1. wurtzite gallium(III) nitride (P6_3mc, hexagonal), (Mn_{Ga} + Mg_{Ga}) complex, charge +1, spin 1, about Cs symmetry, nucleus: Ga with 4 N at 1.92 to 2.04 Å, 3.2 Å from the atom with the most spin, mean of 2 alike: HSE06 e²qQ/h for ⁶⁹Ga 26.7 MHz, EFG asymmetry parameter η 0.16, net spin within the atom's Voronoi cell 0.008 electrons, s-orbital spin population in the atom's PAW sphere 0.003 electrons, net p-electron spin within the atom's projector augmented-wave sphere 0.006 electrons